DFT results

According to DFT-PBEsol, 2H-SiC (uniaxial strain ε = -0.5% along [11-20]) has an energy difference ΔE with respect to the unstrained lattice of 0.414 meV per atom and a uniaxial stress (tension positive) of -2.412 GPa.
At the r2SCAN+SOC level, Ga4AlPN3Sb (Cm, no. 8) (remark: doubtful: it includes the strain energy of another functional's geometry) shows an E_mix (ref. Ga4AlP4Sb and Ga4AlN4Sb, both Imm2) of 94.93 meV per atom.
At the OFR2 level, CsCl-type CoSi shows a total magnetic moment per atom of 0.35 μ_B/atom.
At the PET-MAD-S 1.6 (machine-learned potential) level, RuCuAl4 (P4/mcc, no. 124) (remark: doubtful) shows a lowest zone-centre optic mode frequency (negative when imaginary) of 61.62 1/cm.
According to hybrid DFT (HSE06), In2Al4P5Bi (P3m1, no. 156) (remark: doubtful: it includes the strain energy of another functional's geometry) has a formation energy of -0.42 eV per atom.
At the DFT (r2SCAN) level, Hf2RuRh (Fm-3m, no. 225) (remark: without LO-TO splitting) shows a maximum zone-center phonon frequency (no LO-TO splitting) of 168 1/cm.
At the DFT (r2SCAN) level, CaRh2Zn2B (P4/mmm) shows an average DOS within approximately ±0.2 eV of the Fermi level of 0.346 states/eV per atom, a polarization-averaged intraband plasma energy of 4.131 eV, an in-plane Drude plasma frequency of 4.028 eV, an unscreened plasma frequency along c of 4.328 eV, a directionally averaged resistivity–mean free path product of 15.91 10⁻¹⁶ Ω m² and an in-plane ρ0 × λ (⊥ c) of 16.44 10⁻¹⁶ Ω m².
According to optB88-vdW, In2GaNAs2 (Imm2, no. 44) has a volume of 22.8 A^3/atom.
According to rVV10, VTe2 (P-3m1) has an average DOS within approximately ±0.2 eV of the Fermi level of 0.880 states/eV per atom, an average electron speed at the Fermi level of 1.872 10⁵ m/s, a near-EF spin polarization of 75.60 % and a largest local spin magnetic moment μ_spin of 1.386 Bohr magnetons.
At the hybrid DFT (HSE06) level, BeMg2CdTe4 (P-42m, no. 111) shows a calculated energy gap of 2.64 eV.
According to DFT (r2SCAN), HfSb2 (P4/nmm, no. 129) has a room-temperature resistivity of 34.9 uOhm cm.
At the r2SCAN+rVV10 level, Ge6SSeTe4 (P3m1, no. 156) ((0001) in-plane biaxial strain of -1%) shows a unit cell dimension a of 4.028 angstrom, a c-axis lattice parameter of 21.45 angstrom, a crystal density of 5.826 g/cm3, an average nearest-neighbor distance of 2.721 angstrom, a minimum first-shell distance around Te of 2.773 angstrom and a longest center-to-vertex distance in the Te coordination polyhedron of 2.778 angstrom.